Calculated properties

We ran HSE06@PBE on a nanosheet of monoclinic ordered SnS<sub>1.5</sub>Se<sub>0.5</sub> in Cm (2 layers) and found that its calculated bandgap energy is 1.69 eV.

When cubic ordered Mg<sub>0.75</sub>Zn<sub>0.25</sub>Te in P-43m is calculated with HSE06@PBE, the calculated bandgap energy is 2.56 eV.